Computed values

An O atom (bonded to 2 Ga and 1 Zn; 2.69 Å from the defect) at interstitial H (charge -1; as H on metal; nearest metals Ga at 1.6 Å, Zn at 2.0 Å, Ga at 2.8 Å, In at 3.0 Å and Ga at 3.3 Å) in InGaZnO₄ in the amorphous phase was studied in LAK on r2SCAN geometries (remark: such values missed their lab check; a learned potential made the glass; usually not the lowest form at this charge; includes a lasting rearrangement of the glass), where its ¹⁷O quadrupolar coupling constant C_Q equals 5.15 MHz. Within LAK on r2SCAN geometries, an O atom (bonded to 2 Ga and 1 Zn; 3.39 Å from the defect) at interstitial H (charge -1; as H on metal; nearest metals Zn at 1.6 Å, In at 2.1 Å, Ga at 2.4 Å, Ga at 3.1 Å and Ga at 3.2 Å) in amorphous In-Ga-Zn-O (In:Ga:Zn = 1:3:2) (remark: such values missed their lab check; a learned potential made the glass; usually not the lowest form at this charge; includes a lasting rearrangement of the glass) is found to have a ¹⁷O quadrupolar coupling constant C_Q of 5.41 MHz. An O atom (bonded to 4 Zn at 1.95 to 2.10 Å) in amorphous In-Zn oxide (In:Zn = 1:3) (defect-free, quenched sample 4) was studied in r²SCAN (remark: such values missed their lab check; a learned potential made the glass), where its ¹⁷O quadrupolar coupling constant C_Q equals 1.49 MHz and its electric field gradient asymmetry parameter equals 0.82. Within r2SCAN with semicore states, an O atom (bonded to 1 In and 3 Ga at 2.00 to 2.14 Å) in amorphous In-Ga-Zn-O (In:Ga:Zn = 2:1:1) (undefected host, quenched structure no. 4) (remark: such values missed their lab check; a learned potential made the glass) is found to have a ¹⁷O quadrupolar coupling constant C_Q of 2.10 MHz. An O atom (bonded to 3 In and 2 Zn; to 2 In and 2 Zn without the defect; 2.45 Å from the defect) at interstitial H (charge -1; as H on metal; nearest metals Zn at 1.7 Å, Zn at 1.9 Å, In at 2.5 Å, Zn at 2.6 Å and Zn at 2.7 Å) in non-crystalline In-Zn oxide of metal composition In:Zn = 1:5 was studied in HSE06 on r2SCAN geometries (remark: such values missed their lab check; a learned potential made the glass; usually not the lowest form at this charge; the sign means little, as η is near 1), where its ¹⁷O quadrupolar coupling constant C_Q equals 2.58 MHz. An O atom (bonded to 1 In and 2 Ga; 2.85 Å from the defect) at an O vacancy holding one H (charge +1; as H on metal; the missing O was bonded to 2 In, 1 Ga and 1 Zn; nearest metals Ga at 1.9 Å, In at 2.4 Å, In at 2.5 Å, Zn at 2.6 Å and In at 3.4 Å) in amorphous In-Ga-Zn-O (In:Ga:Zn = 3:1:1) was studied in r²SCAN (remark: such values missed their lab check; a learned potential made the glass), where its ¹⁷O quadrupolar coupling constant C_Q equals 5.21 MHz and its electric field gradient asymmetry parameter equals 0.43. An O atom (bonded to 4 In; 3.20 Å from the defect) at an O vacancy (charge +2; the missing O was bonded to 4 In; nearest metals In at 2.2 Å, In at 2.5 Å, In at 2.9 Å, In at 3.0 Å and In at 3.6 Å) in In₂O₃ in the amorphous phase was studied in LAK on r2SCAN geometries (remark: such values missed their lab check; a learned potential made the glass), where its ¹⁷O quadrupolar coupling constant C_Q equals 2.78 MHz. Within r²SCAN, an O atom (bonded to 1 In and 3 Zn; 3.29 Å from the defect) at an O vacancy holding two H (charge +2; as one H on metal and a hydroxyl; the missing O was bonded to 1 In and 3 Zn; nearest metals Zn at 1.8 Å, In at 2.0 Å, Zn at 2.4 Å, Zn at 2.4 Å and In at 3.6 Å) in amorphous In-Ga-Zn-O (In:Ga:Zn = 5:1:6) (remark: such values missed their lab check; a learned potential made the glass; includes a lasting rearrangement of the glass) is found to have a ¹⁷O quadrupolar coupling constant C_Q of -1.82 MHz and an electric field gradient asymmetry parameter of 0.73. Within HSE06 on r2SCAN geometries, an O atom (bonded to 1 In and 2 Ga; to 2 In and 2 Ga without the defect; 3.44 Å from the defect) at interstitial H (charge -1; as a hydroxyl; nearest metals Ga at 2.3 Å, In at 2.7 Å, Ga at 2.9 Å, In at 2.9 Å and Ga at 2.9 Å) in amorphous In-Ga-Zn-O (In:Ga:Zn = 2:2:1) (remark: such values missed their lab check; a learned potential made the glass; metals trap two of the electrons, and in HSE06 such forms are almost never as stable as charge +1) is found to have a ¹⁷O quadrupolar coupling constant C_Q of -3.83 MHz. An O atom (bonded to 2 In and 1 Zn at 1.93 to 2.07 Å) in amorphous In-Ga-Zn-O (In:Ga:Zn = 4:2:3) (undefected host, quenched structure no. 5) was studied in LAK on r2SCAN geometries (remark: such values missed their lab check; a learned potential made the glass; the sign means little, as η is near 1), where its ¹⁷O quadrupolar coupling constant C_Q equals 3.25 MHz. Within r²SCAN, an O atom (bonded to 4 In; to 3 In without the defect; 2.64 Å from the defect) at an O vacancy holding two H (charge 0; as two H on metals; the missing O was bonded to 4 In; nearest metals In at 2.1 Å, In at 2.2 Å, In at 2.3 Å, In at 2.3 Å and In at 3.4 Å) in amorphous In-Ga-Zn-O (In:Ga:Zn = 10:1:1) (remark: such values missed their lab check; a learned potential made the glass) is found to have a ¹⁷O quadrupolar coupling constant C_Q of 2.30 MHz and an electric field gradient asymmetry parameter of 0.80. Within HSE06 on r2SCAN geometries, an O atom (bonded to 3 Ga; 3.88 Å from the defect) (the lower in coupling of 2 such) at interstitial H (charge +1; as a hydroxyl; nearest metals In at 2.4 Å, Ga at 2.5 Å, Ga at 2.6 Å, Ga at 2.8 Å and Ga at 3.0 Å) in amorphous In-Ga-Zn-O (In:Ga:Zn = 1:4:1) (remark: such values missed their lab check; a learned potential made the glass) is found to have a ¹⁷O quadrupolar coupling constant C_Q of 5.14 MHz.